First-principles data

Compound	System	Method	Remark	Segregation energy relative to a substitutional site in bulk RuAl (negative = favorable segregation) [eV]
Cu occupying a Ru site at the coincidence-site-lattice Σ7 (321)[-111] symmetric tilt boundary in CsCl-type RuAl	substituting for Ru 2.2 Å from the boundary plane, one solute atom per 1.00 nm²	r²SCAN	not checked against measurements	-0.08